r2SCAN+rVV10 gives a single adatom of Co on Cu(111) with one quarter of its top-layer sites taken by Ti (remark: this method missed its lab check on metal adatoms; functionals disagree on its spin; the added element's arrangement is assumed; one such structure, met by chance) an adsorption energy from the free atom, once it has entered or rearranged the surface of -4.195 eV.